Formula; Space group; Case; Method; Remark; Result
sapphire (aluminum(III) oxide); -; manganese atom occupying an aluminum lattice site; r²SCAN with HSE06 band edges; "such peaks were too low in GaN; this method missed its lab check on levels"; PL peak position for radiative hole capture by the -1 charge state 2.79 eV
loss of F⁻ from WO2F2 on gas-phase electron attachment to leave neutral WO2F; -; -; r²SCAN-D4//ωB97X-D3(BJ); not checked against measurements; thermodynamic threshold energy at 0 K 2.90 eV
Si(100)-(2×1), with one Cl on each dimer atom; -; reaction Mo(CO)6 → Mo(CO)5* + CO, 1.18 nm² cell, gas at 10 Pa; transition-state theory on HSE06-D3(BJ)//r²SCAN+rVV10; not checked against measurements; "Arrhenius activation energy for desorption of the gaseous product at 250 °C 0.07 eV; log10 k in s⁻¹ for the product desorption step at 250 °C 12.8"
amorphous InGaZnO4 of low density (4.75 g/cm³); -; O atom (neighbours Ga at 1.83 Å (which has 4 O), Zn at 2.00 Å (4 O), In at 2.08 Å (5 O)), defect-free, quenched sample 1; HSE06 ΔSCF on r²SCAN geometries; "not checked against measurements; a learned potential made the glass"; ΔBE(O 1s) relative to the O mean in the defect-free film -0.37 eV
gas-phase TS connecting the reactants CH3CH2OH and SiH(NH2)3 with the products H2 and Si(NH2)3(OCH2CH3); -; "singlet path; second reactant: a molecular model of a hydride on nitride; surface modeled: silicon nitride"; ωB97X-D3(BJ); -; "H···O separation in the bond undergoing cleavage 1.10 angstrom; Mayer bond order of the scissile hydrogen–oxygen bond 0.56; Si···H separation in the bond undergoing cleavage 1.81 angstrom; Mayer bond order of the scissile silicon–hydrogen bond 0.53; interatomic distance of the nascent H-H bond 1.18 angstrom; forming-bond H-H bond order (Mayer) 0.37"
free-standing ZrO2 slab (parent phase: polar orthorhombic Pca21, orientation: (010), cation layers: 4); -; polar axis ∥ c, surface O-to-F exchange (2 F per O) at a coverage of 2 exchanged O per 27 Å² on each face; r²SCAN+rVV10; "not checked against measurements; it may have no barrier to the lower form; only metastable"; "interlayer spacing between cation layers 1 and 2 (numbered from the surface with the higher vacuum level) 2.365 angstrom; interlayer spacing between cation layers 2 and 3 (numbered from the surface with the higher vacuum level) 2.681 angstrom; interlayer spacing between cation layers 3 and 4 (numbered from the surface with the higher vacuum level) 2.555 angstrom"
the aqueous cleavage of the P-O bond of [P(O)(OH)2-OP(O)2(OH)]⁻ by water; -; 3 further explicit waters, in pure water, direct path with no adduct; DLPNO-CCSD(T)/CBS//B3LYP-D4 plus ωB97M-V/SMD solvation; "this method missed its lab check; the change with temperature is unreliable"; "decadic logarithm of the Eyring–Polanyi rate per bond in s⁻¹ at 80 °C in neat water -5.3; decadic logarithm of the Eyring–Polanyi rate per bond in s⁻¹ at 160 °C in neat water -3.0"
an isolated pair of neutral Hf and Au atoms; -; lowest electronic state found, spin-unrestricted; scalar-relativistic CCSD(T); "less sure, as one determinant describes the pair poorly; unlike r2SCAN's"; net number of unpaired electrons at 1.5 Å 1
the gas-phase dissociative electron attachment e⁻ + WCp2H → WCpH⁻ + Cp; -; -; ωB97M-V//ωB97X-D3(BJ); not checked against measurements; thermodynamic threshold energy at 0 K 4.63 eV
free pair of neutral sodium and zirconium atoms; -; lowest-energy electronic state found; scalar-relativistic r²SCAN; -; "HOMO eigenvalue at an interatomic distance of 0.2 Å -2.78 eV; HOMO eigenvalue at an interatomic distance of 0.25 Å -2.87 eV; HOMO eigenvalue at an interatomic distance of 0.3 Å -2.01 eV; HOMO eigenvalue at an interatomic distance of 0.35 Å -2.08 eV; HOMO eigenvalue at an interatomic distance of 0.4 Å -2.01 eV; HOMO eigenvalue at an interatomic distance of 0.45 Å -2.00 eV"
a-SiOₓ, x = 1.5, with a single In interstitial; -; EF = (E_VBM + E_CBM)/2; DD-PBE0 on r²SCAN geometries; "not checked against measurements; the glass is a bond-switching model"; minimum-energy charge state q 1 e
bare W(110); -; "C atom (in C8H8O2Ru; bonded to 2 H and 2 C; one of 2 alike) of reacted tricarbonyl(1,3-cyclohexadiene)ruthenium (split into C8H8O2Ru (on W) and CO (on W)), coverage 0.88 per nm²"; r²SCAN ΔSCF on r²SCAN+rVV10 geometries; "not checked against measurements; other products may be lower"; initial-state part of the C 1s shift (relative to C bonded to 2 H and 2 C in gaseous Ru(chd)(CO)3, after adding the adsorbate-free surface's work function) 0.42 eV
Si–Br bond cleavage in SiH3-Br by HF2⁻ in aqueous solution; -; 3 additional explicit water molecules, 1 M etchant, associative mechanism; ωB97M-V/C-PCM//B3LYP-D4; "this method missed its lab check; no saddle was found, so a constrained structure stands in for it; in ωB97M-V/SMD it lies below a neighboring minimum, so is no barrier from that side"; relative Gibbs energy of TS1 (Si-F formation, 25 °C, separated reactants taken as zero) 30.9 kJ/mol
Al(N(CH3)2)3 on the Al termination of RuAl(100); -; -; detailed balance with unit sticking on rev-vdW-DF2; this method missed its lab check on binding energies; "lg(k_des/s⁻¹) at T = 200 °C -10.9; lg(k_des/s⁻¹) at T = 300 °C -5.5; lg(k_des/s⁻¹) at T = 400 °C -1.8"
4H-carborundum; -; vacancy–fluorine defect pair (V_Si–F_C), 4H polytype, charge +1, spin 1, on the hexagonal site of Si and the quasi-cubic site of C, about Cs symmetry, nucleus: Si with 4 C at 1.82 to 1.90 Å, 1.82 Å from the atom with the most spin; DD-PBE0 on HSE06 geometries; -; site spin magnetisation (Voronoi-cell integration) 0.016 electrons
orthorhombic nickel monosilicide; Pnma; vacancy-assisted sodium migration, replacing silicon, paired with a vacancy on the Si sublattice, b shortest and c longest axis, rich limits from elemental solids or vacancy formation energy falling to zero, secondary compounds ignored; RPBE on r²SCAN geometries; "the same calculation in r2SCAN missed its lab check; diffusion in real samples may be far faster"; "diffusion activation energy at the equilibrium vacancy concentration under Ni-rich conditions 1.89 eV; diffusion activation energy at the equilibrium vacancy concentration under Si-rich conditions 2.82 eV"
interstitial O near the interface of amorphous Al2O3 on amorphous InGaZn4O7; -; 7.0 Å into the amorphous InGaZn4O7 from interface 2, bonded to 1 In + 3 Zn at charge +2, bonded to 1 Ga + 2 In + 1 Zn at charge -2; HISS; "one site in one model; the defect moves or rebonds away from this site; not converged with the cell's size; the same calculation in HSE06 missed its lab check"; effective Hubbard correlation energy U of the defect at charge -1 -0.94 eV
amorphous indium gallium zinc oxide with an atomic ratio of In:Ga:Zn = 5:1:6; -; "Zn atom (bonded to 4 O; 2.89 Å from the defect) at interstitial H (charge -1; as a hydroxyl; nearest metals Zn at 2.4 Å, Zn at 2.5 Å, In at 2.7 Å, Zn at 2.9 Å and Zn at 3.3 Å)"; HSE06 on r²SCAN geometries; "such values missed their lab check; a learned potential made the glass; it may ionize in a larger cell; metals trap two of the electrons, and in HSE06 such forms are almost never as stable as charge +1"; ⁶⁷Zn NMR quadrupolar coupling parameter C_Q 10.8 MHz
amorphous indium gallium zinc oxide with an atomic ratio of In:Ga:Zn = 2:1:2; -; "Zn atom (bonded to 4 O; 2.74 Å from the defect) at interstitial H (charge +1; as a hydroxyl; nearest metals In at 2.6 Å, In at 2.7 Å, Zn at 2.7 Å, Zn at 2.8 Å and Zn at 3.0 Å)"; HSE06 on r²SCAN geometries; "such values missed their lab check; a learned potential made the glass"; ⁶⁷Zn NMR quadrupolar coupling parameter C_Q 38.9 MHz
As(OEt)3 adsorbed on bare Cu(111); -; coverage 0.67 per nm², reacted: split into C4H10AsO2 (on Cu) and C2H5O (on Cu), 1 As-O bond opened; vdW-DF2; "the same calculation in r2SCAN+rVV10 missed its lab check; other products may be lower"; reactive adsorption energy from the gas (negative if exothermic) -0.85 eV
amorphous indium gallium zinc oxide with an atomic ratio of In:Ga:Zn = 1:2:1; -; "In atom (neighbours O at 2.09, 2.13, 2.14, 2.20 and 2.27 Å; nearest metal Zn at 3.22 Å; 3.78 Å from the defect) at an O vacancy (charge +1; the missing O was bonded to 3 In and 1 Ga; nearest metals In at 2.4 Å, In at 2.4 Å, In at 2.6 Å, Ga at 2.9 Å and Zn at 3.1 Å)"; HSE06 on r²SCAN geometries; "not checked against measurements; a learned potential made the glass; it may ionize in a larger cell; this method's Ga and In couplings were 30 to 70% too small in two measured radicals; the isotropic part lacks core polarization; this form is never the stable one in HSE06"; "¹¹⁵In Fermi contact hyperfine coupling 106 MHz; A_min(¹¹⁵In) (hyperfine principal value of smallest magnitude) 105 MHz; ¹¹⁵In A-tensor principal value (middle by absolute value) 106 MHz; ¹¹⁵In hyperfine coupling tensor principal component (largest in magnitude) 107 MHz"
[Mn(NH3)3(H2O)3]^2+ + NH3 <=> [Mn(NH3)4(H2O)2]^2+ + H2O (aqueous); -; -; r²SCAN-D4/SMD//B3LYP-D4 with 12 explicit outer waters; "the same calculation in ωB97M-V/SMD missed its lab check; the method's mean absolute error on like measurements is 1.9 log units"; base-10 logarithm of the binding constant K at 25 °C 1.2
a-SiO2 with a surface OH coverage of 4.1 per nm²; -; "methoxo(methyl)bis(methylcyclopentadienyl)hafnium adsorbed on a full inhibitor layer of (dimethylamino)trimethylsilane (bound by SiMe3(NMe2) + H* → SiC3H9* + C2H7N; 2.8 per nm²), less one molecule per cell,, cell footprint 1.45 nm²"; transition-state theory on rev-vdW-DF2//r²SCAN+rVV10; "not checked against measurements; one patch of a glass that a learned potential made; the slab has a lower form; with estimated vibrations"; "kB T² d ln k_des/dT for molecular desorption at 250 °C 0.75 eV; log10(k_des/s⁻¹) for molecular desorption at 150 °C 9.8; log10(k_des/s⁻¹) for molecular desorption at 250 °C 11.6; log10(k_des/s⁻¹) for molecular desorption at 350 °C 12.7"
layer-doped Pca21 ZrO2 (La cation fraction 6.25%, adjacent cation planes parallel to the ab plane filled in succession, charge compensated by vacancies on 1.56% of the O sublattice); -; mechanically free, Zr30La2O63 cell, monodomain, long axis as 1, polarization as 3, sign of P taken from the fluorite reference; r²SCAN+rVV10; -; "clamped-ion piezoelectric constant e33 0.59 C m⁻²; internal-strain contribution to the piezoelectric constant e33 -2.39 C m⁻²; clamped-ion elastic stiffness C33 399 GPa"